## ZnO (space group P6_3mc, #186)
r²SCAN results
formation energy: -1.63 eV/atom
observed: ZnO (zincite, P63mc): formation enthalpy -348.28 kJ/mol (298 K)

## Sr4SnTe5 (space group I4/mmm, #139)
r2SCAN+rVV10 results
formation energy: -1.67 eV/atom

## CuZnCr4S8 (space group F-43m)
r²SCAN results
formation energy: -0.97 eV/atom

## YCu3V4O12 (space group C2/m, #12)
r2SCAN+U results
formation energy: -2.20 eV/atom

## YAgW2O8 (space group C2/m)
r²SCAN results
formation energy: -2.47 eV/atom

## SrCaZnAs2 (space group Cmc2_1, #36)
r2SCAN+rVV10 results
formation energy: -1.19 eV/atom

## CaPtIrO6 (space group P-31c)
r²SCAN results
formation energy: -1.31 eV/atom

## double perovskite Gd2ZnTiO6
r²SCAN results
formation energy: -3.24 eV/atom

## Tb3ONSe2 (space group C2/m, #12)
r²SCAN results
formation energy: -2.59 eV/atom

## Hg5TeS4 (space group P3m1, #156)
r2SCAN+rVV10 results
formation energy: -0.16 eV/atom

## KGd2CuS4 (space group Cmcm, #63)
r²SCAN results
formation energy: -1.90 eV/atom

## 1T''-NbTe2
r2SCAN+rVV10 results
formation energy: -0.55 eV/atom